bare Ru(0001) surface, reaction [C2H5O]* + MoO2Cl2 → Cl* + [C2H5O]MoO2Cl* at a full inhibitor layer of ethanol (bound by EtOH → C2H5O* + ½ H2; 5.7 per nm²), less one molecule per cell,, slab cell with a surface area of 1.57 nm² | r2SCAN+rVV10 (remark: not checked against measurements) | final-state energy with products adsorbed, relative to reactants at infinite separation: -2.55 eV | overall reaction energy, separated reactants to separated products: -0.35 eV